tetragonal CaCu$_{4}$Au$_{8}$ in I4/mmm by DFT (r2SCAN) → N_3d(E$_{F}$) of Ca in states/(eV·Ca atom) 0.19, N_3d(E$_{F}$) of Cu in states/(eV·Cu atom) 0.10, N_5d(E$_{F}$) of Au in states/(eV·Au atom) 0.067
orthorhombic RbHgSnTe$_{3}$ in Cmcm by r²SCAN+rVV10 → N_5d(E$_{F}$) of Hg in states/(eV·Hg atom) 0.016, N_5s(E$_{F}$) of Sn in states/(eV·Sn atom) 0.47, N_5p(E$_{F}$) of Sn in states/(eV·Sn atom) 0.079, N_5s(E$_{F}$) of Te in states/(eV·Te atom) 0.003, N_5p(E$_{F}$) of Te in states/(eV·Te atom) 0.55
cubic DyTl$_{3}$ in Pm$\bar{3}$m by DFT (r2SCAN) → N_5d(E$_{F}$) of Dy in states/(eV·Dy atom) 0.68, N_6s(E$_{F}$) of Tl in states/(eV·Tl atom) 0.072, N_6p(E$_{F}$) of Tl in states/(eV·Tl atom) 0.30
tetragonal Ag$_{3}$Au$_{4}$ in I4/mmm by DFT (r2SCAN) → N_4d(E$_{F}$) of Ag in states/(eV·Ag atom) 0.048, N_5d(E$_{F}$) of Au in states/(eV·Au atom) 0.068
hexagonal cobalt ditelluride (CoTe$_{2}$) in P6$_{3}$mc by r²SCAN+rVV10 → N_3d(E$_{F}$) of Co in states/(eV·Co atom) 0.54, N_5s(E$_{F}$) of Te in states/(eV·Te atom) 0.010, N_5p(E$_{F}$) of Te in states/(eV·Te atom) 0.36
tetragonal SrCdInGa$_{2}$ in I$\bar{4}$m2 by DFT (r2SCAN) → N_4d(E$_{F}$) of Sr in states/(eV·Sr atom) 0.27, N_4d(E$_{F}$) of Cd in states/(eV·Cd atom) 0.011, N_5s(E$_{F}$) of In in states/(eV·In atom) 0.048, N_5p(E$_{F}$) of In in states/(eV·In atom) 0.14, N_4s(E$_{F}$) of Ga in states/(eV·Ga atom) 0.023, N_4p(E$_{F}$) of Ga in states/(eV·Ga atom) 0.26
tetragonal PaU$_{4}$O$_{10}$ in I4/m by r²SCAN+U → N_6d(E$_{F}$) of Pa in states/(eV·Pa atom) 0.009, N_5f(E$_{F}$) of Pa in states/(eV·Pa atom) 0.30, N_6d(E$_{F}$) of U in states/(eV·U atom) 0.027, N_5f(E$_{F}$) of U in states/(eV·U atom) 0.87, N_2p(E$_{F}$) of O in states/(eV·O atom) 0.016
monoclinic In$_{5}$Ga$_{2}$Sn$_{4}$ in C2/m by DFT (r2SCAN) → N_5s(E$_{F}$) of In in states/(eV·In atom) 0.091, N_5p(E$_{F}$) of In in states/(eV·In atom) 0.32, N_4s(E$_{F}$) of Ga in states/(eV·Ga atom) 0.095, N_4p(E$_{F}$) of Ga in states/(eV·Ga atom) 0.26, N_5s(E$_{F}$) of Sn in states/(eV·Sn atom) 0.074, N_5p(E$_{F}$) of Sn in states/(eV·Sn atom) 0.36
La2CuZn7 in P-4m2 by DFT (r2SCAN) → N_5d(E$_{F}$) of La in states/(eV·La atom) 1.46, N_4f(E$_{F}$) of La in states/(eV·La atom) 0.11, N_3d(E$_{F}$) of Cu in states/(eV·Cu atom) 0.088, N_3d(E$_{F}$) of Zn in states/(eV·Zn atom) 0.010
TiH2Te2 in C2/m by r²SCAN+rVV10 → N_3d(E$_{F}$) of Ti in states/(eV·Ti atom) 1.04, N_1s(E$_{F}$) of H in states/(eV·H atom) 0.001, N_5s(E$_{F}$) of Te in states/(eV·Te atom) 0.007, N_5p(E$_{F}$) of Te in states/(eV·Te atom) 0.12
tetragonal BaRh$_{2}$Ga$_{2}$ in I4/mmm by DFT (r2SCAN) → N_5d(E$_{F}$) of Ba in states/(eV·Ba atom) 0.30, N_4d(E$_{F}$) of Rh in states/(eV·Rh atom) 0.20, N_4s(E$_{F}$) of Ga in states/(eV·Ga atom) 0.047, N_4p(E$_{F}$) of Ga in states/(eV·Ga atom) 0.27
tetragonal La$_{4}$SiTe$_{3}$ in I4/mmm by r²SCAN+rVV10 → N_5d(E$_{F}$) of La in states/(eV·La atom) 0.64, N_4f(E$_{F}$) of La in states/(eV·La atom) 0.12, N_3p(E$_{F}$) of Si in states/(eV·Si atom) 0.17, N_5s(E$_{F}$) of Te in states/(eV·Te atom) 0.003, N_5p(E$_{F}$) of Te in states/(eV·Te atom) 0.055
tetragonal V$_{4}$CrRu$_{5}$ in P4/mmm by DFT (r2SCAN) → N_3d(E$_{F}$) of V in states/(eV·V atom) 1.11, N_3d(E$_{F}$) of Cr in states/(eV·Cr atom) 0.87, N_4d(E$_{F}$) of Ru in states/(eV·Ru atom) 0.48
tetragonal LaFeSi in P4/nmm by DFT (r2SCAN) → N_5d(E$_{F}$) of La in states/(eV·La atom) 0.91, N_4f(E$_{F}$) of La in states/(eV·La atom) 0.080, N_3d(E$_{F}$) of Fe in states/(eV·Fe atom) 0.91, N_3p(E$_{F}$) of Si in states/(eV·Si atom) 0.12
Sc2Au6Zn in P42/mnm by DFT (r2SCAN) → N_3d(E$_{F}$) of Sc in states/(eV·Sc atom) 0.76, N_5d(E$_{F}$) of Au in states/(eV·Au atom) 0.066, N_3d(E$_{F}$) of Zn in states/(eV·Zn atom) 0.005
LaIr2Al3 in P6/mmm by DFT (r2SCAN) → N_5d(E$_{F}$) of La in states/(eV·La atom) 0.50, N_4f(E$_{F}$) of La in states/(eV·La atom) 0.047, N_5d(E$_{F}$) of Ir in states/(eV·Ir atom) 0.36, N_3p(E$_{F}$) of Al in states/(eV·Al atom) 0.29
orthorhombic Ca$_{2}$Ni$_{5}$Sb$_{3}$ in Cmc2$_{1}$ by DFT (r2SCAN) → N_3d(E$_{F}$) of Ca in states/(eV·Ca atom) 0.29, N_3d(E$_{F}$) of Ni in states/(eV·Ni atom) 0.59, N_5s(E$_{F}$) of Sb in states/(eV·Sb atom) 0.029, N_5p(E$_{F}$) of Sb in states/(eV·Sb atom) 0.36
Y3Ni7Rh2 in R-3m by DFT (r2SCAN) → N_4d(E$_{F}$) of Y in states/(eV·Y atom) 0.44, N_3d(E$_{F}$) of Ni in states/(eV·Ni atom) 0.72, N_4d(E$_{F}$) of Rh in states/(eV·Rh atom) 1.46
cubic triiron silicide (Fe$_{3}$Si) in Pm$\bar{3}$n by DFT (r2SCAN) → N_3d(E$_{F}$) of Fe in states/(eV·Fe atom) 0.38, N_3p(E$_{F}$) of Si in states/(eV·Si atom) 0.24
tetragonal YSc$_{3}$Zn$_{4}$ in P4/mmm by DFT (r2SCAN) → N_4d(E$_{F}$) of Y in states/(eV·Y atom) 1.13, N_3d(E$_{F}$) of Sc in states/(eV·Sc atom) 1.35, N_3d(E$_{F}$) of Zn in states/(eV·Zn atom) 0.022
tetragonal Mg$_{2}$CoNi$_{2}$Zn$_{5}$ in P4/mbm by DFT (r2SCAN) → N_3d(E$_{F}$) of Co in states/(eV·Co atom) 0.39, N_3d(E$_{F}$) of Ni in states/(eV·Ni atom) 0.43, N_3d(E$_{F}$) of Zn in states/(eV·Zn atom) 0.006
rhombohedral CaTiAs$_{2}$ in R$\bar{3}$m by DFT (r2SCAN) → N_3d(E$_{F}$) of Ca in states/(eV·Ca atom) 0.11, N_3d(E$_{F}$) of Ti in states/(eV·Ti atom) 0.43, N_4s(E$_{F}$) of As in states/(eV·As atom) 0.002, N_4p(E$_{F}$) of As in states/(eV·As atom) 0.12
MgZn2-type ThTc$_{2}$ by DFT (r2SCAN) → N_6d(E$_{F}$) of Th in states/(eV·Th atom) 0.28, N_5f(E$_{F}$) of Th in states/(eV·Th atom) 0.19, N_4d(E$_{F}$) of Tc in states/(eV·Tc atom) 0.75
orthorhombic MnGeO in Pmn2$_{1}$ by DFT (r2SCAN) → N_3d(E$_{F}$) of Mn in states/(eV·Mn atom) 0.19, N_4s(E$_{F}$) of Ge in states/(eV·Ge atom) 0.059, N_4p(E$_{F}$) of Ge in states/(eV·Ge atom) 0.22, N_2p(E$_{F}$) of O in states/(eV·O atom) 0.081
La2MnAgAs2O2 in P-4m2 by DFT (r2SCAN) → N_5d(E$_{F}$) of La in states/(eV·La atom) 0.072, N_4f(E$_{F}$) of La in states/(eV·La atom) 0.029, N_3d(E$_{F}$) of Mn in states/(eV·Mn atom) 0.23, N_4d(E$_{F}$) of Ag in states/(eV·Ag atom) 0.14, N_4s(E$_{F}$) of As in states/(eV·As atom) 0.009, N_4p(E$_{F}$) of As in states/(eV·As atom) 0.67
GdY2Cu3In3 in Amm2 by DFT (r2SCAN) → N_5d(E$_{F}$) of Gd in states/(eV·Gd atom) 0.59, N_4f(E$_{F}$) of Gd in states/(eV·Gd atom) 0.020, N_4d(E$_{F}$) of Y in states/(eV·Y atom) 0.62, N_3d(E$_{F}$) of Cu in states/(eV·Cu atom) 0.066, N_5s(E$_{F}$) of In in states/(eV·In atom) 0.021, N_5p(E$_{F}$) of In in states/(eV·In atom) 0.31
ErNiGe2 in Cmcm by DFT (r2SCAN) → N_5d(E$_{F}$) of Er in states/(eV·Er atom) 0.43, N_3d(E$_{F}$) of Ni in states/(eV·Ni atom) 0.43, N_4s(E$_{F}$) of Ge in states/(eV·Ge atom) 0.056, N_4p(E$_{F}$) of Ge in states/(eV·Ge atom) 0.21
monoclinic La$_{2}$RhSn$_{3}$ in Cm by DFT (r2SCAN) → N_5d(E$_{F}$) of La in states/(eV·La atom) 0.98, N_4f(E$_{F}$) of La in states/(eV·La atom) 0.11, N_4d(E$_{F}$) of Rh in states/(eV·Rh atom) 0.56, N_5s(E$_{F}$) of Sn in states/(eV·Sn atom) 0.047, N_5p(E$_{F}$) of Sn in states/(eV·Sn atom) 0.46
Co8Ge2B3 in Pmmn by DFT (r2SCAN) → N_3d(E$_{F}$) of Co in states/(eV·Co atom) 0.62, N_4s(E$_{F}$) of Ge in states/(eV·Ge atom) 0.038, N_4p(E$_{F}$) of Ge in states/(eV·Ge atom) 0.10, N_2p(E$_{F}$) of B in states/(eV·B atom) 0.089
tetragonal Mg$_{5}$Pt$_{4}$Sn in P4/mmm by DFT (r2SCAN) → N_5d(E$_{F}$) of Pt in states/(eV·Pt atom) 0.10, N_5s(E$_{F}$) of Sn in states/(eV·Sn atom) 0.077, N_5p(E$_{F}$) of Sn in states/(eV·Sn atom) 0.33
monoclinic LaPtH$_{5}$ in C2/c by DFT (r2SCAN) → N_5d(E$_{F}$) of La in states/(eV·La atom) 0.23, N_4f(E$_{F}$) of La in states/(eV·La atom) 0.060, N_5d(E$_{F}$) of Pt in states/(eV·Pt atom) 0.17, N_1s(E$_{F}$) of H in states/(eV·H atom) 0.021
orthorhombic VRh$_{3}$Ge$_{2}$ in Imma by DFT (r2SCAN) → N_3d(E$_{F}$) of V in states/(eV·V atom) 0.86, N_4d(E$_{F}$) of Rh in states/(eV·Rh atom) 0.26, N_4s(E$_{F}$) of Ge in states/(eV·Ge atom) 0.026, N_4p(E$_{F}$) of Ge in states/(eV·Ge atom) 0.10